Q: What does DFT-r2SCAN give for Zr3O3N2 (space group Cmc21)?
A: The formation energy per atom is -2.84 eV atom⁻¹.

Q: What does r2SCAN+rVV10 give for C20H18N2O2S2 (space group P-1)?
A: The formation energy per atom is -0.09 eV atom⁻¹.